Simulation summary

crystal & symmetry & case & theory & remark & result \\
\hline
missing O atom with H added, near the boundary of amorphous SiO₂ on amorphous InGaZnO₄ & - & a-InGaZnO₄ side of interface 2, d = 2.2 Å & DFT-HSE06 & one site in one model; the defect moves or rebonds away from this site; an unsure charge correction; a lower structure may be missing; the passivant doesn't stay bonded at the defect; includes a wider rearrangement of the stack; not checked against measurements & energy of reaction for passivation, atoms referenced to H₂ molecules, Fermi energy at midgap of a-InGaZnO₄ (negative = exothermic) -2.30 eV \\
1,2,4-triazole adsorbed on diamond(100)-(2×1), with one H on each dimer atom & - & coverage 0.99 per nm², intact & r2SCAN+rVV10 & - & substrate deformation energy E_def,sub 0.00 eV; molecular deformation energy on adsorption 0.00 eV; adsorbate-surface interaction energy E_int at the adsorbed geometry -0.33 eV; nonlocal dispersion contribution to the adsorption energy -0.24 eV \\
SiMe3(NEt2) adsorbed on amorphous SiO2 with 2.1 OSiMe3 and 2.1 OH per nm² & - & associative (non-dissociative) adsorption at 0.69 nm⁻² & r2SCAN+rVV10 & not checked against measurements; one small patch, and a learned potential made the glass; the surface is metastable, as it has a lower form & binding energy to the surface (negative if bound) -0.66 eV \\
Al & Fm-3m & O diffusing interstitially & r2SCAN + harmonic transition-state theory & this method missed its lab check on diffusivities & base-10 logarithm of the diffusivity D (m²/s) at 100 °C -23.0; base-10 logarithm of the diffusivity D (m²/s) at 400 °C -15.4; base-10 logarithm of the diffusivity D (m²/s) at 800 °C -11.9; Arrhenius activation energy E_a of diffusion at 400 °C 1.27 eV; log₁₀ of the diffusivity prefactor in m²/s at 400 °C -5.9 \\
Y-Au-In compound YAuIn & P-62m & structure optimized with r2SCAN & DFT-HSE06 & - & areal ballistic conductance for transport normal to the (0001) plane 0.504 ×10¹⁵ S/m²; areal ballistic conductance for transport normal to the (10-10) plane 0.148 ×10¹⁵ S/m²; areal ballistic conductance for transport normal to the (11-20) plane 0.143 ×10¹⁵ S/m²; areal ballistic conductance for transport normal to the (10-11) plane 0.456 ×10¹⁵ S/m² \\
Ir(111) with one fcc-bound O atom per four top-layer Ir atoms (2×2 periodicity) & - & Cl atom (bonded to W; Cl-W 2.31 Å) of intact adsorbed WCl5, adsorbed at an areal density of 0.98/nm² & r2SCAN+rVV10 & a bond of the surface opens & height above the topmost non-hydrogen atom of the adsorbate-free surface 3.9 Å \\
vitreous Si₂N₂O & - & reaction Si-O + HF → Si-F + H-O of one molecule with one Si-O bond, 3 typical bonds, averaged & rev-vdW-DF2 on r2SCAN+rVV10 geometries & barely checked against measurements; a learned potential made the glass; probably about 0.2 eV too low, to judge by coupled cluster on molecules; at some sites the attacked bond doesn't fully break; at some sites a higher saddle may lie on the way & reaction barrier measured from the free molecule and the empty glass 1.53 eV; activation energy E_a from the lowest-energy pre-reaction state at the bond 1.59 eV \\
amorphous In-Ga-Zn oxide (In:Ga:Zn = 2:1:2) & - & mean spectrum of 8 random O atoms, defect-free, quenched sample 4, 1 eV broadening, energy scale calibrated to ZnO's measured peak & r2SCAN with a full core hole & such values missed their lab check; a learned potential made the glass & oxygen K-edge XAS onset (0.25 Mb cross-section threshold) 531.79 eV; spectral centroid E_c of the oxygen K-edge absorption in the range 528 to 548 eV 538.42 eV; O K-edge XAS peak position (1st of 2 peaks) 534.3 eV; photon energy of O K-edge absorption peak 2 of 2 537.9 eV \\